We ran DFT (PBEsol) on the band of the Ga-O stretch of O bonded to Ga, In and Zn (mixed with the Zn-O stretch of O bonded to two Ga and two Zn; one mode per cell) at the reacting site before the step O-H* + O-ZnEt* → (O)2Zn* + C2H6 (earlier: ZnEt2 binds at O-H and loses Et as C2H6) on a-InGaZnO4 surface at a coverage of 6.9 OH/nm² (slab model with a cell area of 1.2 nm²) (remark: not checked against measurements; one small patch, and a learned potential made the glass; less sure, as it couples to atoms that were held) and found that its IR intensity per cell with the field normal to the surface is 12 km/mol.

When the band of the bend of GeH bonded to Ge and two Si (mixed with the wag of AsH2 bonded to Ge; 2 modes per cell) at the reacting site after the step AsH3(g) → AsH2* + H* (at two bonded surface atoms (bare Ge and bare Ge)) on otherwise H-terminated Si(110) (slab model with a cell area of 1.3 nm²) is calculated with rev-vdW-DF2 (remark: not checked against measurements; the product may have lower forms), the IR intensity per cell with the field normal to the surface is 5.1 km/mol.

We ran rev-vdW-DF2 on the band of the umbrella of CH3 bonded to Al (2 modes per cell) at the reacting site after the step Hf-O-H* + AlMe3 → Hf-O-AlMe2* + CH4 (earlier: HfCl4 binds at O-H and loses Cl as HCl, then H2O replaces the grafted group's Cl with OH, releasing HCl (three times)) on SiO2(101) (α-cristobalite, 4.9 single silanols/nm²) (slab model with a cell area of 1.6 nm²) (remark: not checked against measurements; the product may have lower forms) and found that its IR intensity per cell with the field normal to the surface is 26 km/mol.

We ran rev-vdW-DF2 on the band of the scissor of NH2 bonded to Si (mixed with the scissor of NH2 bonded to Hf; the lower in wavenumber of 2 such; one mode per cell) at the reacting site before the step N-HfCl(NH2)2* + NH3 → N-Hf(NH2)3* + HCl (earlier: HfCl4 binds at N-H and loses Cl as HCl, then NH3 replaces the grafted group's Cl with NH2, releasing HCl (twice)) on β-Si3N4(0001) with 6.0 NH2 and 6.0 NH per nm² (1.5 nm² cell) (remark: not checked against measurements) and found that its IR intensity per cell with the field normal to the surface is 13 km/mol.

When the band of the antisymmetric Hf-O stretch of OH bonded to Hf (mixed with the bend of OH bonded to Hf; the higher in wavenumber of 2 such; one mode per cell) at the reacting site before the step O-H* + O-Hf(OH)3* → (O)2Hf(OH)2* + H2O (earlier: HfCl4 binds at O-H and loses Cl as HCl, then H2O replaces the grafted group's Cl with OH, releasing HCl (three times)) on (0001)-oriented α-Al2O3 with a hydroxylated surface (15.3 bridging OH sites/nm²) (slab model with a cell area of 1.4 nm²) is calculated with DFT (PBEsol) (remark: not checked against measurements), the IR intensity per cell with the field normal to the surface is 24 km/mol.

When the band of the Mo-O stretch of O bonded to Mo and two W (mixed with the symmetric W-O stretch of O bonded to Mo and two W; one mode per cell) at the reacting site after the step MoO2Cl2 → MoO2Cl* + Cl* on clean W(110) surface (slab model with a cell area of 1.1 nm²) is calculated with r2SCAN+rVV10 (remark: not checked against measurements; the product may have lower forms), the IR intensity per cell with the field normal to the surface is 0.0 km/mol.

When the band of the rock of CH3 bonded to Si (mixed with the antisymmetric Si-C stretch of CH3 bonded to Si; the 2nd highest in wavenumber of 3 such; 2 modes per cell) at the reacting site before the step Cl* + SiMe3* → SiMe3Cl (earlier: SiMe3Cl dissociates at its bond to Cl) on clean Ir(111) surface (slab model with a cell area of 1.0 nm²) is calculated with rev-vdW-DF2 (remark: not checked against measurements), the IR intensity per cell with the field normal to the surface is 0.0 km/mol.

We ran rev-vdW-DF2 on the band of the antisymmetric Ru-N stretch of NH2 bonded to two Ru (2 modes per cell) at the reacting site after the step N2H4 → NH2* + NH2* (N2H4 dissociates at its N-N bond) on clean Ru(0001) surface (slab model with a cell area of 1.0 nm²) (remark: not checked against measurements; the product may have lower forms) and found that its IR intensity per cell with the field normal to the surface is 0.0 km/mol.

We ran r2SCAN+rVV10 on the band of the in-plane vibration of H bonded to three Mo (the lower in wavenumber of 2 such; one mode per cell) at the reacting site after the step aniline → NHPh* + H* (aniline dissociates at a bond to H) on clean Mo(110) surface (slab model with a cell area of 1.1 nm²) (remark: not checked against measurements; the product may have lower forms) and found that its IR intensity per cell with the field normal to the surface is 0.5 km/mol.

We ran r2SCAN+rVV10 on the band of the antisymmetric deformation of CH3 bonded to N (mixed with the umbrella of CH3 bonded to N; 16 modes per cell) at the reacting site after the step Hf(NMe2)4 → Hf(NMe2)3* + NMe2* on bare Ge(100), with buckled dimers (p(2×2)) (1.3 nm² cell) (remark: not checked against measurements; the product may have lower forms) and found that its IR intensity per cell with the field normal to the surface is 22 km/mol.

When the band of the Si-H stretch of SiH bonded to Hf and two O (one mode per cell) at the reacting site after the step O-H* + SiH3(NSi2H6) → O-SiH3* + disilazane on hydroxylated m-HfO2(-111) (2.3 terminal OH and 2.3 μ-OH per nm²) (slab model with a cell area of 1.3 nm²) is calculated with r2SCAN+rVV10 (remark: not checked against measurements; the product may have lower forms), the IR intensity per cell with the field normal to the surface is 53 km/mol.